- Hf6PtSn [Pm-3], neutral Hf-on-Pt antisite, 32-atom cell, from the pure elements: DFT (PBEsol) ΔE_f 3.4 eV
- Hf₃Zr₃C₂N₄ [P3m1], neutral vacant C site (next to 6 Zr), 36 atoms per supercell, pure elements as reference: HSE06 hybrid DFT (remark: doubtful: it includes the strain energy of another functional's geometry) ΔE_f 1.8 eV
- Ge11Si [R3], neutral Ge vacancy (site 4 of 7), 48-atom cell, Si-rich: DFT (PBEsol) ΔE_f 2.3 eV
- Ti₄AlGeC₂ [P-6m2], neutral Al antisite on the Ti site (site 1 of 2), 32 atoms per supercell, pure elements as reference: r2SCAN meta-GGA ΔE_f 1.8 eV